Simulation summary

[r²SCAN] Fr2K2OBr2 [I4/mmm], on the lattice of Fr2K2OI2: mean distance to the nearest neighbour = 3.006 Å, mean distance from the Br site to its 9 nearest neighbours = 3.847 Å
[r²SCAN] TiPdIn [Cmcm], on the lattice of HfPdIn: mean distance to the nearest neighbour = 2.808 Å, mean distance from the Ti site to its 13 nearest neighbours = 3.080 Å
[r²SCAN] orthorhombic CaSe3Sn2 [Immm, orthorhombic], [001]–[010] shear strain: +2.25% (remark: doubtful: the cell may not be fully relaxed): mean distance to the nearest neighbour = 2.981 Å, shortest distance from Se to its first shell of neighbours = 2.977 Å, longest distance from Se to its first shell of neighbours = 3.053 Å
[r²SCAN] trigonal Ca2MgSe3 [P-3m1, trigonal], fixed Ca2MgS3 cell: mean distance to the nearest neighbour = 2.744 Å, mean distance from the Se site to its 6 nearest neighbours = 2.770 Å
[r²SCAN+rVV10] trigonal Cd2I6Mn [P-31m, trigonal], fixed Ca2MnI6 cell: mean distance to the nearest neighbour = 2.973 Å, mean distance from the Cd site to its 6 nearest neighbours = 3.032 Å
[r²SCAN] tetragonal Hf2Ru [I4/mmm, tetragonal], fixed Ti2Ru cell: mean distance to the nearest neighbour = 2.646 Å, mean distance from the Hf site to its 14 nearest neighbours = 2.892 Å
[r²SCAN] Ir3Mg [Cmmm], on the lattice of Ir3Zn: mean distance to the nearest neighbour = 2.698 Å, mean distance from the Mg site to its 12 nearest neighbours = 2.708 Å
[r²SCAN] tetragonal Ir2TaZr5 [P-4m2, tetragonal], fixed Ti5TaIr2 cell: mean distance to the nearest neighbour = 2.566 Å, mean distance from the Zr site to its 14 nearest neighbours = 2.917 Å